Computed values

GaSb (gallium antimonide), N incorporated on the Sb sublattice (N_Sb), electrically neutral / PBEsol (partly with r2SCAN force constants) + T-matrix and Boltzmann transport (remark: the same calculation in r2SCAN missed its lab check; the host's gap nearly or wholly closes in this functional; sensitive to a small gap between the defect's levels) / lattice thermal conductivity (LTC) with 1 × 10^17 defects/cm^3 at T = 300 K 29.9 W/(m K) / phonon thermal conductivity at 300 K and a defect density of 1 × 10¹⁸ cm⁻³ 29.7 W/(m K) / phonon thermal conductivity at 300 K and a defect density of 1 × 10¹⁹ cm⁻³ 27.6 W/(m K) / k_ph (300 K, defect conc. 1e20 cm⁻³) 18.8 W/(m K) / κ_L at 300 K with 1 × 10²¹ defects/cm³ 8.41 W/(m K)
beta-silicon nitride, As incorporated on the N sublattice (As_N), 6h N site, charge -2, As relaxed off-centre, no free-carrier scattering, 1×10²⁰ cm⁻³, direction-averaged / PBEsol (partly with r2SCAN force constants) + T-matrix and Boltzmann transport (remark: the same calculation in r2SCAN missed its lab check on dopants that give free carriers; may not be converged in the phonon mesh; this method makes the pure crystal's conductivity far too high) / κ_lat at 300 K with the defects modeled as pure mass disorder 84.0 W/(m K)
3C-SiC (F-43m), Sn on C's site, charge +2, 2 unpaired electrons, no free-carrier scattering, 1e20 defects/cm³ / r2SCAN + T-matrix and Boltzmann transport (remark: this method missed its lab check on dopants that give free carriers; leaves out scattering by the defect's spin or reorientation; may not be converged in the phonon mesh; rough, as its electronic state depends on the k-points) / κ_lat at 300 K with the defects modeled as pure mass disorder 195 W/(m K)
rhombohedral ZnInGaO4 (indium gallium zinc oxide) (R3m), Sb incorporated on the Zn sublattice (Sb_Zn), ordered supercell, q = +2, 1 unpaired e⁻, free carriers excluded as phonon scatterers, 1×10²⁰ defects/cm³, averaged over all directions / PBEsol (partly with r2SCAN force constants) + T-matrix and Boltzmann transport (remark: the same calculation in r2SCAN missed its lab check on dopants that give free carriers; the defect's scattering is probably a little low; leaves out scattering by the defect's spin or reorientation; the real, disordered material conducts heat much less well) / lattice thermal conductivity at 300 K with defect scattering from force-constant changes only 16.5 W/(m K)
tetragonal rutile tin dioxide, C incorporated on the O sublattice (C_O), defect charge -1, spin moment 1 μ_B, scattering by free carriers excluded, direction-averaged / HSE06 (partly with r2SCAN force constants) + T-matrix and Boltzmann transport (remark: the same calculation in r2SCAN missed its lab check on dopants that give free carriers; the defect's scattering is probably a little low; leaves out scattering by the defect's spin or reorientation) / lattice thermal conductivity (LTC) with 1 × 10^17 defects/cm^3 at T = 300 K 47.7 W/(m K) / phonon thermal conductivity at 300 K and a defect density of 1 × 10¹⁸ cm⁻³ 47.7 W/(m K) / phonon thermal conductivity at 300 K and a defect density of 1 × 10¹⁹ cm⁻³ 47.2 W/(m K) / k_ph (300 K, defect conc. 1e20 cm⁻³) 43.3 W/(m K) / κ_L at 300 K with 1 × 10²¹ defects/cm³ 28.4 W/(m K)
rutile GeO2 (P42/mnm), vacancy on O's site, neutral, 1e20 defects/cm³, averaged over directions / PBEsol (partly with r2SCAN force constants) + T-matrix and Boltzmann transport (remark: the same calculation in r2SCAN missed its lab check; a lower structure may have been missed; this charge state may not be the stable one) / phonon thermal conductivity at 300 K with mean free paths limited to 20 nm by boundary scattering 11.7 W/(m K) / phonon thermal conductivity at 300 K with mean free paths limited to 100 nm by boundary scattering 18.3 W/(m K) / phonon thermal conductivity at 300 K with mean free paths limited to 1000 nm by boundary scattering 25.1 W/(m K)
corundum-type gallium oxide, W incorporated on the Ga sublattice (W_Ga), q = +3, n_def = 1 × 10²⁰ cm⁻³, no scattering by free carriers / HSE06 (partly with r2SCAN force constants) + T-matrix and Boltzmann transport (remark: the same calculation in r2SCAN missed its lab check on dopants that give free carriers; the defect's scattering is probably a little low) / κ_L (⊥ c, 300 K) 10.8 W/(m K) / lattice thermal conductivity along the c axis at 300 K 12.2 W/(m K)
zincblende GeSi, Co incorporated on the Si sublattice (Co_Si), ordered model, charge q = 0, spin moment 1 μ_B per defect, n_def = 1×10²⁰ cm⁻³ / r2SCAN + T-matrix and Boltzmann transport (remark: this method missed its lab check; leaves out scattering by the defect's spin or reorientation; rough, as its electronic state depends on the k-points; the real, disordered material conducts heat much less well) / κ_lat at 300 K with the defects modeled as pure mass disorder 104 W/(m K) / lattice thermal conductivity at 300 K with defect scattering from force-constant changes only 32.2 W/(m K)